DFT results

GGA-PBE predicts that AuCuSn8 (C222) (remark: doubtful) has a D(E) averaged from about 0.2 eV below to about 0.2 eV above EF of 0.484 states/eV per atom. GGA-PBE predicts that the (111) surface of Cs2SnI6 (Fm-3m) (13.9 Å film) has a theoretical band-gap energy of 0.49 eV.